First-principles data

Formula, Symmetry, System, Theory, Remark, vF (Fermi-surface average) [×10⁵ m/s]
tetragonal Cu2TlTe2, I4/mmm, r2SCAN-relaxed structure, r²SCAN + SOC, -, 5.65
orthorhombic Au3Y, Pmmn, r2SCAN-optimized geometry with lattice parameters a < c < b, r²SCAN + SOC, -, 7.32
tetragonal Nb4BaO6, P4/mmm, r2SCAN-relaxed structure, HSE06, -, 6.03
rhombohedral Pt4Lu3, R-3, r2SCAN-relaxed structure, r²SCAN, -, 5.16
AgBiO3, R-3, r2SCAN structure, r²SCAN, "its Fermi surface is small, so slight doping could change this greatly", 2.37
orthorhombic Al4Sr10Si6O, Immm, "structure optimized with r2SCAN, axes chosen so that c > b > a", r²SCAN, -, 3.80
orthorhombic RuTaSi, Ima2, "relaxed using the r2SCAN functional, c the shortest axis and b the longest", r²SCAN + SOC, -, 2.06
cubic InHfCu2, Fm-3m, r2SCAN-relaxed structure, HSE06, -, 9.11
Ba5Al5Sn, P-6m2, r2SCAN structure, PBEsol, -, 4.49
monoclinic Cu8Rb3Se6, C2/m, "structure optimized with r2SCAN, axes chosen so that a > c > b", r²SCAN + SOC, -, 2.38
La2Ni3, Cmce, "r2SCAN structure, axes a < c < b", r²SCAN + SOC, -, 2.78
tetragonal SnPd5Si, P4/mmm, r2SCAN-relaxed structure, r²SCAN, -, 7.48
RhZn13, C2/m, "r2SCAN structure, axes c < b < a", r²SCAN + SOC, -, 10.2
L12 ScPd3, Pm-3m, r2SCAN structure, PBEsol, -, 5.23
orthorhombic Sn2LaLi, Cmcm, "relaxed using the r2SCAN functional, c the shortest axis and b the longest", PBEsol, -, 6.21
monoclinic Pt3Nb, P2_1/m, "structure optimized with r2SCAN, axes chosen so that c > b > a", HSE06, -, 4.64
NiZnSb, F-43m, r2SCAN structure, HSE06, -, 11.2
orthorhombic Sn4Cu4Y3, Immm, "structure optimized with r2SCAN, axes chosen so that c > b > a", LAK, -, 6.84
orthorhombic OsYB4, Pbam, "relaxed using the r2SCAN functional, c the shortest axis and b the longest", HSE06, -, 5.79
B20 RhGe, P213, r2SCAN structure, r²SCAN, -, 3.62
CeCo4B4-type Rh4YB4, -, r2SCAN-relaxed structure, r²SCAN, -, 3.93
D8m W5Si3, -, r2SCAN-relaxed structure, r²SCAN, -, 4.29
orthorhombic IrLuSi, Pnma, r2SCAN-optimized geometry with lattice parameters b < a < c, HSE06, -, 3.84
tetragonal Ag2SrGe2, I4/mmm, r2SCAN-relaxed structure, HSE06, -, 10.1